Calculated properties

- LaPdMnGe2 in I-4m2, (110) in-plane biaxial strain of +2%, no out-of-plane cell relaxation: AM05+SOC magnetization M 0.8 μ_B/atom
- MoNiGa in I4mm, at the lattice parameters of TaNiGa: r2SCAN+rVV10 theoretical energy band gap 0.0 eV
- LaFe2Si in R-3m: HSE06 (remark: doubtful) cell volume per atom 20 Å³ per atom
- MgZrO3 in R-3, at the lattice parameters of MgTiO3: HSE06 theoretical energy band gap 6.2 eV
- Ca6SiGeO2 in Imm2: PBEsol Voigt–Reuss–Hill shear modulus 28.93 GPa, Young's modulus (Voigt–Reuss–Hill average) 75.35 GPa, highest Gamma-point phonon wavenumber of the calculated cell 384.0 cm^-1, mixing energy relative to Ca3SiO and Ca3GeO in the Imma structure 0.060 meV/atom, Poisson's ratio (Hill) 0.302, longitudinal acoustic velocity (polycrystalline average) 5.784 km s⁻¹
- Mg2Cd2HgTe5 in R3m, (0001) in-plane biaxial strain of -3.6%, no out-of-plane cell relaxation: r²SCAN theoretical energy band gap 1.1 eV
- Sc2Ir3Ga in R-3m: PBEsol in-plane ρ0 × λ (⊥ c) 17.50 10⁻¹⁶ Ω m², (ρλ)_c 7.976 10⁻¹⁶ Ω m², Poisson's ratio (Hill) 0.324, longitudinal acoustic velocity (polycrystalline average) 4.940 km s⁻¹, transverse acoustic velocity vT in polycrystalline form 2.522 km s⁻¹, Debye temperature from elastic wave velocities 332.6 K
- SrInClBr2 in P21/m, -2.4% equibiaxial strain in (001): r²SCAN static dielectric constant ε0 10
- HfPt4 in I4/m, at the lattice parameters of VPt4: MS0 DOS near EF (about ±0.2 eV) 0.942 states/eV per atom
- Hf2VPt in Fm-3m: PBEsol+DMFT theoretical energy band gap 0.0 eV
- Rb2Zn2OSe2 in C2/m: PBEsol formation energy per atom -1.1 eV per atom
- eta-AuSn4 in Ccce, (010) in-plane biaxial strain of +1.6%, no out-of-plane cell relaxation: HISS+SOC DOS near EF (about ±0.2 eV) 0.386 states/eV per atom, E_strain 5.188 meV/atom, average in-plane stress (tensile positive) 2.030 GPa
- MgHg3SeTe3 in Amm2: PET-OMat-S (machine-learned potential) bulk modulus B 35 GPa
- MgZnSi2As4 in Pc: HSE06 (remark: without LO-TO splitting) top zone-centre optical mode 415 cm^-1
- ZnAlPS in R3m, -1% equibiaxial strain in (10-10): HSE06 theoretical minimum direct band gap 3.139 eV
- Ru2Ni in I4/mmm: r²SCAN (remark: doubtful) electron-phonon coupling constant λ 0.641